Simulation summary

Mo2S3Se (C2/m), sheet, 2 layers by DFT (LDA) → ionization potential 5.69 eV
CuBiS$_2$(100) (Pnma, no. 62), slab thickness = 15.4 Å by PBEsol+D3 → ionization potential 4.53 eV
CoNiF$_4$(010) (Cmmm, no. 65), slab thickness = 13.3 Å by DFT-PBE → ionization potential 5.99 eV
BiSb$_3$Se$_2$S$_4$, two-dimensional crystal by DFT-PBE → ionization potential 5.85 eV
orthorhombic BaI2 (Pnma), (001) surface, 5.3 Å film by DFT-r2SCAN → ionization potential 7.10 eV
α-quartz silica(0001) (P3$_1$21, no. 152), slab thickness = 7.3 Å by HSEsol → ionization potential 9.73 eV; vs experimental value: SiO2 (amorphous): ionisation energy = 9.4 eV
PZT 50/50 (Pb$_2$ZrTiO$_6$) (Amm2, no. 38), (010) surface plane, slab thickness = 4.0 Å by DFT-PBE → ionization potential 4.92 eV
ordered In$_{0.5}$Al$_{0.5}$N(11$\bar{2}$0) (P3m1, no. 156), slab thickness = 10.0 Å by PBE+D3 → ionization potential 5.28 eV
K5Ba2Sb3, (100) film, about 9 Å thick (on the ordered crystal's own axes), with Na for the outermost K by DFT-r2SCAN → ionization potential 2.66 eV
thorium silicate (ThSiO$_4$), (110)-oriented film, approx. thickness 13 Å, Se instead of the outermost O by DFT-PBEsol → ionization potential 5.47 eV
zinc metastannate (ZnSnO$_3$) (C2/m, no. 12), (001) surface plane, slab thickness = 5.9 Å by DFT-PBEsol → ionization potential 7.62 eV
In$_3$P$_2$Sb(11$\bar{2}$0) (P3m1, no. 156), slab thickness = 6.6 Å by DFT-PBE → ionization potential 5.01 eV
HfSiC2 (R3m), (11-20) surface, 6.6 Å film by DFT-r2SCAN → ionization potential 3.85 eV
ordered CdSe$_{0.5}$S$_{0.5}$(100) (Pmn2$_1$, no. 31), slab thickness = 4.3 Å by RPBE → ionization potential 5.75 eV
monoclinic indium monoselenide, two-dimensional crystal, 1 monolayer by DFT (LDA) → ionization potential 5.60 eV
PbSnSe2, sheet by PW91 (remark: doubtful) → ionization potential 3.94 eV
demicheleite-(I) (BiSI) (Pnma), (010) surface, 6.2 Å film by HSE06@PBE → ionization potential 6.13 eV; vs experimental value: BiSI (Pnma): ionisation energy = 6.1 eV (approximate, BiOI contamination on sample surface)
SnGeSeTe (Pm, no. 6), two-dimensional crystal, 2 layers thick by DFT (LDA) (remark: doubtful) → ionization potential 5.03 eV
yttrium oxyiodide (YOI) (P4/nmm, no. 129), two-dimensional crystal, 3 layers thick by HSE06@PBE → ionization potential 6.85 eV
zinc-blende cadmium oxide(110), slab thickness = 7.2 Å by PBE+SOC → ionization potential 5.46 eV
CdSiCS(11$\bar{2}$0) (P3m1, no. 156), slab thickness = 8.3 Å by DFT-PBEsol → ionization potential 4.67 eV
MgCdSe2 (P3m1), (11-20) surface, 4.3 Å film by HSE06@PBE → ionization potential 6.70 eV
WSSe (P$\bar{3}$m1, no. 164), two-dimensional crystal, 1 monolayer by r2SCAN+D3(BJ) (remark: doubtful) → ionization potential 5.97 eV
ordered Ge$_{0.5}$Si$_{0.5}$O$_2$(100) (Cmmm, no. 65), slab thickness = 12.3 Å by TPSS → ionization potential 8.09 eV